First-principles data

PBEsol predicts that the iron palladium platinum telluride Fe2PdPtTe8 (#12) has a DOS near E_F (about ±0.4 eV) of 0.706 states/eV per atom, a spin polarization near the Fermi level of -32.63 % and a largest atomic spin magnetic moment of 0.739 μB.